First-principles data

Task: estimate the GGA-PBEsol result for NaS (Pm-3m).
Answer: density of states within about 0.2 eV of the Fermi level 0.864 states/eV per atom, mean Fermi velocity 5.148 10⁵ m/s and energy relative to the P63/mmc structure 356.6 meV/atom

Task: estimate the r2SCAN meta-GGA result for FeNiB2 (Pmc21) (remark: doubtful).
Answer: density of states within about 0.2 eV of the Fermi level 0.162 states/eV per atom

Task: estimate the DFT-LDA result for tetragonal MoCoNiSi6 (I4mm).
Answer: density of states within about 0.2 eV of the Fermi level 0.347 states/eV per atom

Q: What does revPBE give for Mn3Zn2In (P4/mmm)?
A: The density of states within about 0.2 eV of the Fermi level is 0.705 states/eV per atom, the spin polarisation near the Fermi level is -44.63 % and the largest spin moment on one atom is 3.113 μB.

Task: estimate the GGA-PBE result for trigonal HgSiN2 (P3m1) (at 7.5 GPa) (remark: doubtful).
Answer: density of states within about 0.2 eV of the Fermi level 0.077 states/eV per atom

Task: estimate the r2SCAN meta-GGA result for CrMoN2 (P-3m1).
Answer: density of states within about 0.2 eV of the Fermi level 0.626 states/eV per atom and mean Fermi velocity 4.675 10⁵ m/s

Q: What does r2SCAN meta-GGA give for trigonal HfMoN2 (P-3m1) (biaxially strained by +0.8% in the (10-10) plane) (remark: doubtful: the k-mesh, or the interpolation on it, may be too coarse)?
A: The density of states within about 0.2 eV of the Fermi level is 0.268 states/eV per atom and the mean Fermi velocity is 3.563 10⁵ m/s.

Task: estimate the GGA-PBEsol result for tetragonal CeAlSn (I41md) ((001)-plane biaxial strain: -2.4%, cell clamped out of plane) (remark: doubtful).
Answer: density of states within about 0.2 eV of the Fermi level 2.358 states/eV per atom

Task: estimate the WC result for rhombohedral Ti4C3N (R-3m).
Answer: density of states within about 0.2 eV of the Fermi level 0.208 states/eV per atom

Task: estimate the DFT-LDA result for trigonal CuSnAl2S5 (P3m1) (at the lattice parameters of CuGeAl2S5).
Answer: density of states within about 0.2 eV of the Fermi level 0.316 states/eV per atom

Task: estimate the GGA-PBEsol result for SrCaPbFeO6 (F-43m) (remark: doubtful).
Answer: density of states within about 0.2 eV of the Fermi level 0.215 states/eV per atom and spin polarisation near the Fermi level -59.30 %

Task: estimate the GGA-PBEsol result for trigonal HfW2N3 (P-3m1).
Answer: density of states within about 0.2 eV of the Fermi level 0.421 states/eV per atom